H_i in a-In-Ga-Zn-O (In:Ga:Zn = 10:1:1), mean across sites by DD-PBE0 + transition-state theory with r²SCAN prefactors (remark: a learned potential made the glass; not checked against measurements) => order of magnitude (log10) of the per-second rate at which the proton moves to another O by its lowest-barrier hop at 100 °C, charge state +1 4.7, order of magnitude (log10) of the per-second rate at which the proton moves to another O by its lowest-barrier hop at 250 °C, charge state +1 7.1, order of magnitude (log10) of the per-second rate at which the proton moves to another O by its lowest-barrier hop at 400 °C, charge state +1 8.4
the gas-phase dissociation InHMe⁻ → InH + CH3⁻ by ωB97M-V//ωB97X-D3(BJ) (remark: not checked against measurements) => ΔE_diss(0 K) 2.36 eV
bare copper(111), reaction Zr(NMe2)4 → Zr(NMe2)3* + NMe2* (Zr(NMe2)4 = tetrakis(dimethylamido)zirconium) at a full inhibitor layer of acetylacetone (enol) (bound by Hacac → C5H7O2* + ½ H2; 2.7 per nm²), 1.48 nm² supercell by r²SCAN+rVV10 (remark: not checked against measurements; a higher saddle may lie on the way; from a constrained structure, not a true saddle; the inhibitors move aside, over an unknown barrier) => ΔE‡ relative to the separated reactants 0.36 eV, ΔE‡ (from the adsorbed state) 1.07 eV, inhibitor-induced shift in transition-state energy (inhibited minus uninhibited surface, each at its best site) 1.86 eV
wurtzite AlN alloyed with In at 8.33% of the cation sites, (0001)-oriented film at -3% biaxial strain, single Al44In4N48 special quasirandom structure, monodomain by DFT (LDA) (remark: the same calculation in r2SCAN+rVV10 missed its lab check) => piezoelectric charge constant d33,f of a clamped film, perpendicular to the film plane 2.37 pm/V
reaction HCl* → Cl* + H* on Al-terminated θ-CuAl2(001) precovered with 5.5 Cl per nm², surface cell area 1.46 nm² by harmonic transition-state theory on rev-vdW-DF2 (remark: this method missed its lab check on clean surfaces' barriers; any barrier to entering the layer is left out) => decadic logarithm of the reactive sticking coefficient at 300 °C in the absence of blocking by the layer -2.4
hydroxylated monoclinic HfO2(-111), with 2.3 terminal OH and 2.3 bridging OH per nm², etch step *Hf + *OH + HF(g) → *Hf-F + H2O(g) (HF turning OH into H2O), 1.31 nm² cell by rev-vdW-DF2//r²SCAN+rVV10 (remark: not checked against measurements) => E_ads before reaction (negative = bound) -0.47 eV, E_rxn, isolated reactants to isolated products -0.35 eV, best-site net reaction energy including product desorption, relative to the separated reactants -0.52 eV, reaction energy from the separated reactants to the adsorbed products, before desorption -1.38 eV
gas-phase reaction AlMe2(NEtMe) → AlMe(NEtMe) + Me by a collision-limit estimate on r²SCAN-D4//PBE0-D3(BJ) (remark: not checked against measurements) => log10 of an upper bound on the high-pressure rate constant in s⁻¹ at 200 °C -17.4, log10 of an upper bound on the high-pressure rate constant in s⁻¹ at 300 °C -11.2, log10 of an upper bound on the high-pressure rate constant in s⁻¹ at 400 °C -6.8
fluorinated β-Ga2O3(010), θ(F) = 11.6 nm⁻², ligand transfer F* + AlCl3 → Cl* + AlFCl2, which hands Cl to a top Ga atom (originally bonded to 3 F and 2 O), 1.37 nm² surface cell by transition-state theory on rev-vdW-DF2//r²SCAN+rVV10 (remark: r2SCAN+rVV10 missed its lab check on barriers; a higher saddle may lie on the way; the products lie above the transition state; the surface is metastable, as it has a lower form) => log10 of the rate constant (s⁻¹) from the adsorbed state at 150 °C 3.4, log10 of the rate constant (s⁻¹) from the adsorbed state at 250 °C 5.2, log10 of the rate constant (s⁻¹) from the adsorbed state at 350 °C 6.4
H_i in a-In-Ga-Zn-O (In:Ga:Zn = 2:3:1), N = 174 atoms, sample 7 by r²SCAN + transition-state theory (remark: a learned potential made the glass; the activation energy is too high, to judge by measurements) => log10 diffusion coefficient (cm²/s) of the defect with charge +1 at T = 100 °C -18.4, log10 diffusion coefficient (cm²/s) of the defect with charge +1 at T = 200 °C -14.8, log10 diffusion coefficient (cm²/s) of the defect with charge +1 at T = 300 °C -12.4, log10 diffusion coefficient (cm²/s) of the defect with charge +1 at T = 400 °C -10.8
interstitial H in amorphous InGaZnO4, 168-atom sample no. 6 by DFT-r2SCAN (remark: a learned potential made the glass; not checked against measurements) => E_mean over all O sites − E_min (lowest found), charge state +1 0.91 eV, energy scatter (1σ) over all O sites, charge +1 0.44 eV
clean α-Al2O3(0001), Al atom (bonded to 3 C, and to O and Al of the surface) of intact adsorbed AlEt3, surface coverage 0.73 nm⁻² by HSE06 ΔSCF on r²SCAN+rVV10 geometries (remark: its lab check passed, but had no case like this; its calibration, in a metal, may not carry over; at best metastable, as a reacted form is lower) => aluminum 2p3/2 ionisation energy referred to the adsorbate-free surface's vacuum level after calibration against a single measured line 78.31 eV
orthorhombic GeNi2, geometry optimized at the r²SCAN level, axis convention b < a < c by HSE06 + Boltzmann transport with a constant relaxation time (remark: the same calculation in r2SCAN missed its lab check on Hall coefficients for a constant mean free path; the mean Hall coefficient's sign depends on the scattering that is assumed) => low-field ordinary Hall constant at 295 K for a field applied along the a direction (positive if hole-like) 0.876 ×10⁻¹⁰ m³/C, ordinary low-field Hall coefficient R_H for B ∥ b at 295 K (negative for electrons) -2.84 ×10⁻¹⁰ m³/C, normal Hall coefficient at 295 K in a weak magnetic field parallel to c (negative for n-type conduction) 2.37 ×10⁻¹⁰ m³/C, ordinary ⟨R_H⟩ (295 K, B → 0, orientation average) 0.135 ×10⁻¹⁰ m³/C
Si-terminated fluorite CoSi2(111) with a flat, clean surface, cut with its top layer 0.77 Å above the next (Co) layer, 147 Å² surface cell by PBEsol + Boltzmann transport (remark: the same calculation in r2SCAN missed its lab check on pure metals) => 1 - p (0 for a specular surface) 0.334, Δρ·d per surface, thick-film limit 6.21 μΩ cm nm, diffuse scattering fraction 1 - p before relaxation (0 for specular scattering) 0.335, Δρ·d per surface, thick-film limit, p = 0 18.58 μΩ cm nm
tetragonal (P42/nmc) phase of Hf0.5Zr0.5O2 doped with La on 6.25% of cation sites, with 1.56% of the O sites vacant for charge compensation, on a (001) polar-phase template at -3% epitaxial strain, in its own energetically favored orientation, one Hf15Zr15La2O63 quasirandom configuration by DFT (LDA) (remark: the same calculation in r2SCAN+rVV10 missed its lab check; the tetragonal cell is distorted, and is tetragonal only on average) => total energy relative to the ferroelectric orthorhombic (Pca2_1) film -18.3 meV per formula unit
Ca- and Mo-codoped o-ZrO2 (Pca2₁), Ca at 3.12% and Mo at 3.12% of the cation sublattice, zero stress, single Zr30CaMoO64 SQS, homogeneous polarization switching via the tetragonal phase by r²SCAN+rVV10 => saddle-point volume per cation site 34.20 Å³, theoretical band gap E_g (at the transition state) 2.45 eV
MoPt2 [Immm], r²SCAN geometry, a < b < c setting by r²SCAN + Boltzmann transport with a constant relaxation time (remark: this method missed its lab check on Hall coefficients for a constant mean free path; the lattice has imaginary phonons at 295 K in one or more functionals; so anisotropic that a polycrystal's value can lie far from the mean) => low-field ordinary Hall constant at 295 K for a field applied along the a direction (positive if hole-like) 4.08 ×10⁻¹⁰ m³/C, ordinary low-field Hall coefficient R_H for B ∥ b at 295 K (negative for electrons) 0.895 ×10⁻¹⁰ m³/C, normal Hall coefficient at 295 K in a weak magnetic field parallel to c (negative for n-type conduction) 1.81 ×10⁻¹⁰ m³/C, ordinary ⟨R_H⟩ (295 K, B → 0, orientation average) 2.26 ×10⁻¹⁰ m³/C
monoclinic HfO2(001) on amorphous SiO2, Si atom (bonded to 3 O at 1.70 to 1.75 Å and 1 Hf at 2.90 Å; 1.4 Å from the defect's centre; 0.6 Å into the amorphous SiO2 from the interface) at an O vacancy (charge -1; spin moment 1 μB; 0.2 Å into the monoclinic HfO2 from the interface) in a stack by PBEsol ΔSCF on HSE06 geometries (remark: atoms' shifts narrowly missed their lab check; one small model of the interface; the mean of any spin-split line; the frozen core made Si's shifts 12% too large in test molecules) => Si 2p binding energy shift relative to the average inside the defect-free amorphous SiO2 -2.38 eV
Zn at the coincidence interface of Cu(111) with N-terminated WC-type TaN(0001), substituting on the most open Cu site, one solute atom per 0.66 nm², matched at 4:3 surface cells, rotated by 30°, TaN strained by -0.6% and -0.6% by DFT-r2SCAN (remark: not checked against measurements; an idealized interface, with no sites tried inside the TaN) => E_seg vs. substitutional solute in bulk Cu (E_seg < 0: segregation favored) 0.01 eV
single Rh adatom on Rh(111) with 25% of the surface-layer atoms replaced by Ru by RPBE (remark: the same calculation in r2SCAN+rVV10 missed its lab check on metal adatoms; the added element's arrangement is assumed) => adatom adsorption energy E_ads (gas-phase atom as zero, negative if bound) -3.957 eV
Os [P63/mmc] by RPBE on rescaled r²SCAN geometries => bulk density of states at the Fermi energy 0.629 states/(eV atom)
otherwise H-covered 4H-SiC(11-20), reaction Br* + H* → HBr(g) (recombinative desorption) at two bonded surface atoms (Si-Br and C-H), 1.07 nm² surface cell by rev-vdW-DF2//r²SCAN+rVV10 (remark: not checked against measurements) => ΔE_rxn (separated products) 3.78 eV, surface reaction energy excluding product desorption 3.45 eV, energy needed to release the adsorbed product into the gas phase 0.33 eV
hexagonal Si2V, at the r2SCAN equilibrium geometry by PBEsol + Boltzmann transport with a constant mean free path (remark: the same calculation in r2SCAN missed its lab check) => 295 K Hall concentration (unsigned, from the mean Hall coefficient) 4.70 ×10²² cm⁻³, Hall mobility μ_H at 295 K per nanometer of mean free path 0.802 cm² V⁻¹ s⁻¹
Si (Fd-3m) doped with 1.85 at.% substitutional Bi (9.2×10²⁰ cm⁻³), periodic dopants in charge state q = 0, undoped lattice parameters from r2SCAN, w/o SOC by LAK on r²SCAN geometries (remark: not checked against measurements) => rigid-band Fermi level above the CBM of the pristine host at the same electron density 0.255 eV, rigid-band density of states at the Fermi level of the undoped host at the same electron concentration 6.6e+21 per eV per cm³
amorphous indium gallium zinc oxide with an atomic ratio of In:Ga:Zn = 5:1:3, O atom (bonded to 3 In and 1 Zn; 3.43 Å from the defect) at interstitial H (charge -1; as a hydroxyl; nearest metals Zn at 2.6 Å, In at 2.8 Å, In at 2.9 Å, In at 3.1 Å and In at 3.1 Å) by HSE06 on r²SCAN geometries (remark: such values missed their lab check; a learned potential made the glass; metals trap two of the electrons, and in HSE06 such forms are almost never as stable as charge +1; includes a lasting rearrangement of the glass) => ¹⁷O QCC (C_Q) -2.39 MHz